DFT results

crystal & space group & system & functional & longitudinal modulus, as AMSET was given it [GPa] \\
\hline
Sr3Rh(CN)3 & #176 & - & strained cells' stresses (r2SCAN) & 93 \\
orthorhombic cadmium stannate & - & - & strained cells' stresses (r2SCAN) & 226 \\
InAsSe & Pnma & - & strained cells' stresses (r2SCAN+rVV10) & 41 \\
Zn2SiTe4 & #82 & temperature: 600, bands: hse06, carriers: electrons, doping: 19 & strained cells' stresses (r2SCAN) & 67 \\
Y3GaS6 & #36 & temperature: 900, carriers: electrons, doping: 19 & strained cells' stresses (r2SCAN+rVV10) & 117 \\
pyrite-type MgSe2 & Pa-3 & - & strained cells' stresses (r2SCAN) & 100 \\
ordered Hg0.125Cd0.875Te & #216 & - & strained cells' stresses (r2SCAN+rVV10) & 61 \\
ordered CuGaSe1.5S0.5 & #5 & - & strained cells' stresses (r2SCAN) & 118 \\
Cd4BeSe5 & I-4 & - & strained cells' stresses (r2SCAN) & 83 \\
ordered Cd0.2Zn0.8Se & #119 & - & strained cells' stresses (r2SCAN+rVV10) & 99 \\
ordered Hg0.25Zn0.75Te & #31 & - & strained cells' stresses (r2SCAN+rVV10) & 78 \\
ZnWO4 & P2/c & - & strained cells' stresses (r2SCAN) & 235 \\
SnSe5 & #12 & - & strained cells' stresses (r2SCAN+rVV10) & 57 \\
ordered AlSb0.125As0.875 & #216 & - & strained cells' stresses (r2SCAN) & 129 \\
AlSiS & #166 & - & strained cells' stresses (r2SCAN+rVV10) & 79 \\
Ba2CuScO4 & P4/mmm & - & strained cells' stresses (r2SCAN+U) & 147 \\
CdAlAsSe & #160 & - & strained cells' stresses (r2SCAN+rVV10) & 102 \\
ordered ZnSe0.2S0.8 & #119 & - & strained cells' stresses (r2SCAN) & 122 \\
AlSiP & #160 & - & strained cells' stresses (r2SCAN) & 164 \\
LiSbTeO6 & #163 & - & strained cells' stresses (r2SCAN) & 122 \\
Zn2TaN3 & #36 & - & strained cells' stresses (r2SCAN) & 237 \\
Na3TeF & Pm-3m & temperature: 900, carriers: holes, doping: 19 & strained cells' stresses (r2SCAN+rVV10) & 68 \\
Ba2SnTe3 & C2/c & - & strained cells' stresses (r2SCAN+rVV10) & 52 \\
PbGe3Se4 & #6 & - & strained cells' stresses (r2SCAN+rVV10) & 58 \\
Mg5Se4S & Immm & - & strained cells' stresses (r2SCAN) & 133 \\
ordered Sr0.5Ca0.5TiGeO5 & #4 & - & strained cells' stresses (r2SCAN) & 181 \\
Cu2BeGeSe4 & #82 & temperature: 600, bands: hse06, carriers: electrons, doping: 19 & strained cells' stresses (r2SCAN) & 121 \\
SrZnPF & P4/nmm & - & strained cells' stresses (r2SCAN) & 117 \\
CdBeS2 & I-42d & - & strained cells' stresses (r2SCAN) & 123 \\
AgBe2AlTe4 & I-42m & temperature: 900, carriers: electrons, doping: 19 & strained cells' stresses (r2SCAN+rVV10) & 91 \\
AsSe2 & #5 & - & strained cells' stresses (r2SCAN+rVV10) & 32 \\
ZnIn2SnP4 & I-4 & temperature: 600, bands: hse06, carriers: electrons, doping: 19 & strained cells' stresses (r2SCAN+rVV10) & 124 \\